Compound & Symmetry & Case & Method & Remark & Result \\
\hline
amorphous Ga-Zn oxide (Ga:Zn = 1:5) & - & O atom (bonded to 4 Zn; 2.75 Å from the defect) at an O vacancy holding one H (charge -1; as H on metal; the missing O was bonded to 4 Zn; nearest metals Zn at 1.9 Å, Zn at 2.0 Å, Zn at 2.1 Å, Zn at 2.2 Å and Zn at 3.4 Å) & r²SCAN & not checked against measurements; a learned potential made the glass; it may ionize in a larger cell; metals trap two of the electrons, and in HSE06 such forms are almost never as stable as charge +1; without the cell's charged background, about 0.2 eV higher per unit of positive charge; with the core hole its sign may differ & ΔEB(O 1s, initial state) with respect to the pristine-film O average -0.03 eV; O 1s binding energy shift in the initial-state approximation, relative to the same atom without the defect -0.08 eV \\
reaction HfCp2(NH)Cl* → HfCp2NCl* + H* on Hf/N-terminated HfN(100) & - & - & harmonic transition-state theory on r²SCAN+rVV10//rev-vdW-DF2 & the same calculation in rev-vdW-DF2 missed its lab check on barriers; the barrier may be too low, as DFT didn't follow the whole path; the barrier may be far too high, as the path may not begin at the reactant's lowest pose & log10 kf(200 °C) in s⁻¹ -4.3; log10 kf(300 °C) in s⁻¹ -1.3; log10 kf(400 °C) in s⁻¹ 0.9; 300 °C reverse rate constant per site at unit coverages, log10(k/s⁻¹) -1.6 \\
amorphous SiO₂ surface model (OH coverage = 4.1 nm⁻²) & - & band of the Si-O stretch of O bonded to Hf and Si (mixed with the motion of the slab's own bonds; one mode per cell) at the reacting site after the step O-H* + HfCl4 → O-HfCl3* + HCl, 1.5 nm² surface cell & rev-vdW-DF2 & not checked against measurements; one small patch, and a learned potential made the glass; the product may have lower forms & out-of-plane IR intensity per cell 260 km/mol \\
surface reaction Zn(C₂H₅)₂(ads) + WO₂Cl₂(ads) → Zn(C₂H₅)₂Cl(ads) + WO₂Cl(ads) on W(110) & - & - & harmonic transition-state theory on rev-vdW-DF2 & this method missed its lab check on barriers; a pose with a barely broken bond is lower; the path's real top is probably higher; only an estimate, as no saddle converged & 200 °C forward rate constant per site at unit coverages, log10(k/s⁻¹) -3.7; 300 °C forward rate constant per site at unit coverages, log10(k/s⁻¹) -0.7; 400 °C forward rate constant per site at unit coverages, log10(k/s⁻¹) 1.3 \\
splitting of chemisorbed CH₂CH₂N(CH₂)CH₂ into adsorbed CH₂CHN(CH₂)CH₂ and a hydrogen adatom on Al-terminated Ni₂Al₃(101̄1) & - & - & rev-vdW-DF2 & this method missed its lab check & transition-state energy relative to the adsorbed reactant 0.99 eV \\
H transfer to the surface (Si₃H₈* → SiH₃SiHSiH₃* + H*) on the Si-terminated Mo₃Si(110) slab with a preadsorbed Cl layer of 8.9 atoms nm⁻² & - & supercell area of 1.35 nm² & rev-vdW-DF2 & not checked against measurements; the layer rearranges into a higher form than its reference, and a lower one may exist & reaction energy E_rxn, non-interacting separate adsorbates 0.34 eV \\
amorphous oxide of In and Zn in the atomic ratio 1:5 & - & In atom (bonded to 6 O; 3.31 Å from the defect) at an O vacancy holding two H (charge +2; as one H on metal and a hydroxyl; the missing O was bonded to 2 In and 2 Zn; nearest metals Zn at 1.9 Å, Zn at 1.9 Å, In at 2.6 Å, In at 2.9 Å and Zn at 3.3 Å) & r²SCAN & not checked against measurements; a learned potential made the glass; without the cell's charged background, about 0.2 eV higher per unit of positive charge; with the core hole its sign may differ & ΔEB(In 1s, initial state) with respect to the pristine-film In average -0.15 eV; In 1s binding energy shift in the initial-state approximation, relative to the same atom without the defect 0.20 eV \\
SiH3SiH2 adsorbed on Si-terminated NbSi2(10-12) precovered with 16.9 Nb per nm² & - & 1.53 nm² cell & optB88-vdW//rev-vdW-DF2 & the same calculation in rev-vdW-DF2 missed its lab check on clean surfaces; the surface itself rearranges; the layer rearranges into a lower form than its reference; an adsorbed state may be short-lived; the layer is metastable & formation energy referenced to gas-phase SiH₄ and H₂ -2.77 eV \\
amorphous In-Ga-Zn-O (In:Ga:Zn = 1:4:1) & - & Ga atom (bonded to 5 O; 3.89 Å from the defect) at an O vacancy holding two H (charge 0; as two H on metals; the missing O was bonded to 1 In, 1 Ga and 2 Zn; nearest metals Zn at 1.9 Å, Zn at 2.0 Å, In at 2.2 Å, Ga at 2.3 Å and Ga at 3.6 Å) & HSE06 on r²SCAN geometries & such values missed their lab check; a learned potential made the glass; includes a lasting rearrangement of the glass & ⁷¹Ga NMR quadrupolar coupling parameter C_Q -16.1 MHz \\
Al on Sn's site in free-standing monolayer SnS (puckered) & - & - & HSE & such sites, shapes and spins missed their lab check & overall spin moment when the charge is +1 0.0 μB; minimum Al–S distance for defect charge +1 2.25 Å; net Bader charge of Al in the +1 charge state 2.32 e; overall spin moment when the charge is 0 1 μB; minimum Al–S distance for defect charge 0 2.24 Å; net Bader charge of Al in the 0 charge state 2.32 e \\
rearranged form of bare monoclinic HfO2(001), then modified (O replaced by 2 F: 5.7 per nm²) & - & recoil ejection of F from the surface, kick along the outward normal to the F atom, which has 1 F-Hf bond to the surface and is outermost, 1.06 nm² cell at 0 K & PBEsol on r²SCAN geometries & not checked against measurements & rigid dissociation energy for loss of neutral F (no atoms relaxed) 7.58 eV \\
polar orthorhombic (Pca21) HfO₂ with Sc on 6.25% of the cation sites and compensating vacancies on 1.56% of the O sites & - & (001) thin film, in-plane biaxial strain -2%, one Hf₃₀Sc₂O₆₃ quasirandom supercell, homogeneous ferroelectric switching with the path passing through the tetragonal polymorph & LDA & the same calculation in r2SCAN+rVV10 missed its lab check; real films switch at far lower fields & Ec,int from the path's maximum slope, forward direction 14.7 MV/cm; backward intrinsic coercive field (maximum-slope estimate from the switching path) 14.3 MV/cm \\
thermal ALD of Mo5Si3 on Si-terminated Mo5Si3(110) from MoH2Cp2, then Si2Cl6, then H2 & - & doses: 10 Pa for 2 s then 100 Pa for 10 s then 100 Pa for 10 s, with 5 s purges & a mean-field microkinetic model on optB88-vdW//rev-vdW-DF2 (worse than guessing on published processes) & this model missed its lab check; the model has no sink for the precursor's carbon, so any that stays limits growth; no growth of Mo5Si3, with solid C favoured; that may be false, as this functional puts deposition too far uphill & net Mo growth per cycle at 400 °C 0.00 atoms/nm²; net Si growth per cycle at 400 °C 0.00 atoms/nm² \\
Zn on Ta's site in amorphous Ta39Al14N47 & - & mean over sites & r²SCAN & not checked against measurements; a learned potential made the glass; only 2 sites gave a value; sites were chosen for an easy hop of the host's atom & binding energy to a neighboring Ta vacancy (positive = attractive) -0.06 eV; barrier to jump into a neighbouring Ta vacancy 0.24 eV; activation energy of the vacancy hop relative to that of Ta itself (difference in barriers minus vacancy binding) -1.72 eV \\
a vacancy of O at the head-to-tail 90° domain wall on (011) in polar orthorhombic (Pca21) Hf0.5Zr0.5O2 & - & a twin that exchanges b and c, by the operation (a,c,b), cations ordered in planes that alternate along a, charge 0, defect at (0.25, 0.75, 0.75) of the non-polar parent's cell, 3-fold O site, one defect per 75 Å² of wall, wall moving with oxygen staying in its cation tetrahedron & r²SCAN on r²SCAN+rVV10 geometries & not checked against measurements; the wall slides freely from some places & overall activation energy for the domain wall to cross the defect, easier direction 0.304 eV; maximum cumulative energy rise as the domain wall passes the defect, harder direction 0.304 eV \\
β-Ga2O3 & C2/m & Co on Ga's site, on the Ga site with 6 O neighbours at a mean 2.00 Å, net spin 0 μB at charge 0 and 1 μB at charge -1, in a metastable form at charge -1 & r²SCAN & the spin is unsure; a lower electronic state was found; a real capture probably passes through an excited state; the host also self-traps holes; such barriers missed their lab check, and real ones can be far lower & classical barrier for hole capture at charge state -1 (configuration-coordinate diagram) 0.65 eV \\
free-standing (001) slab of tetragonal (P42/nmc) Hf₀.₅Zr₀.₅O₂ with 8 cation layers & - & orientation given in the axes of a 3.6 × 3.6 × 5.2 Å cell, Hf planes alternating with Zr planes, 2 H₂O per surface, in-plane cell area 26 Å² & r²SCAN+rVV10 & not checked against measurements; it may have no barrier to the lower form; sensitive to the arrangement of H; only metastable; the k-mesh can miss a band edge & EA (bulk band edge, higher-vacuum-level surface) 1.43 eV; bulk-referenced electron affinity (lower-vacuum-level side) 0.60 eV \\
4H-carborundum & - & As_Si-Cl_C, 4H polytype, charge +1, spin 1/2, on the hexagonal site of C and the hexagonal site of Si, about Cs symmetry, nucleus: Si with 4 C at 1.89 to 1.90 Å, 2.65 Å from the atom with the most spin & HSE & the isotropic part lacks core polarization & A_iso(²⁹Si) 0.06 MHz; axial spin-dipolar term b of the ²⁹Si A-tensor (A∥ = a_iso + 2b) -1.42 MHz \\
cubic Sc2O3 & Ia-3 & Rh on Sc's site, on the 8a site with 6 O neighbours at a mean 2.12 Å & HSE & - & dNN(Rh–O) at q = +4 1.91 Å; off-centre displacement of the Rh atom at charge +4 0.01 Å; dNN(Rh–O) at q = +2 1.96 Å; off-centre displacement of the Rh atom at charge +2 0.00 Å; dNN(Rh–O) at q = +1 1.98 Å; off-centre displacement of the Rh atom at charge +1 0.00 Å \\
atomic Ca incorporated interstitially in silicon-rich a-SiN:H ([H] = 13 at.%) & - & charge state +2, ground-state site in each structural model, averaged over models & r²SCAN & this method missed its lab check; the glass is a bond-switching model & minimum interatomic distance to Ca 2.30 Å \\
monoclinic ZrO2 & P21/c & Pt on Zr's site, charge +2, spin 1, about C1 symmetry, nucleus: O with 1 Pt at 1.96 Å and 2 Zr at 2.36 to 2.42 Å, with the most spin & r²SCAN on HSE06 geometries & a lower, rearranged state exists & ¹⁷O quadrupole coupling constant 9.77 MHz; atomic spin population (Voronoi partitioning) 0.592 electrons \\
amorphous HfO₂ on an amorphous InGaZnO₄ substrate & - & Zn atom (bonded to 4 O at 1.91 to 2.17 Å; 2.3 Å from the defect's centre; 0.2 Å into the amorphous HfO2 from the interface) at interstitial H (charge +1; 1.0 Å into the amorphous InGaZnO4 from the interface) in a stack & r²SCAN ΔSCF on HSE06 geometries & atoms' shifts narrowly missed their lab check; one small model of the interface; the band offset between the layers probably has the wrong sign & ΔEB(Zn 2p) referenced to the average line position inside the a-InGaZnO₄ layer without the defect -0.29 eV \\
amorphous oxide of Ga and Zn in the atomic ratio 1:2 & - & O atom (bonded to 1 Ga and 2 Zn; 3.87 Å from the defect) at an O vacancy holding one H (charge -1; as H on metal; the missing O was bonded to 1 Ga and 2 Zn; nearest metals Zn at 1.4 Å, Ga at 1.6 Å, Zn at 2.3 Å, Zn at 3.2 Å and Zn at 3.3 Å) & HSE06 on r²SCAN geometries & such values missed their lab check; a learned potential made the glass; metals trap two of the electrons, and in HSE06 such forms are almost never as stable as charge +1 & ¹⁷O NMR quadrupolar coupling parameter C_Q 5.23 MHz \\
H₂F₃⁻-induced splitting of Si(OSiH₃)₃-OH (SiO₂ model cluster) at its Si–O bond under aqueous conditions & - & 3 additional explicit water molecules, 1 M etchant, associative mechanism & r²SCAN-D4/SMD//B3LYP-D4 & this method missed its lab check & G(reactant complex) − G(separated reactants) at 25 °C 20.5 kJ/mol \\